First-principles data

- monoclinic Co₃Al₈(100) slab (space group C2/m), 12.1 Å thin film: r²SCAN (remark: doubtful: it includes the strain energy of another functional's geometry) specific surface energy 1.24 J m⁻²
- monoclinic Ag₂Al₃(001) slab (space group C2/m), 10.0 Å thin film: r²SCAN (remark: doubtful: it includes the strain energy of another functional's geometry) specific surface energy 0.98 J m⁻²